{"formula": "LaCo2", "sg": "P6/mmm", "case": "(11-20) surface, 9.7 Å film", "xc": "HISS", "remark": "doubtful: it includes the strain energy of another functional's geometry", "surface energy [J m⁻²]": 0.41}
{"formula": "GdVO4", "sg": "I41/amd", "xc": "RS-DDH", "theoretical maximum gap around the Fermi energy [eV]": 4.995, "theoretical highest occupied to lowest unoccupied eigenvalue gap [eV]": 4.995, "largest single-site spin moment (m_max) [μ_B]": 6.940}